- wurtzite AlN, Zr atom occupying an Al lattice site adjacent to a Ti atom occupying an Al lattice site (ZrAl–TiAl), charge -1, spin 1/2, about Cs symmetry, nucleus: Al with 4 N at 1.80 to 1.91 Å, 3.19 Å from the atom with the most spin, mean of 2 alike: DD-PBE0 on HSE06 geometries (remark: the ground state is unsure) ²⁷Al nuclear quadrupole coupling constant (NQCC) -4.80 MHz, atomic spin population (Voronoi partitioning) 0.008 electrons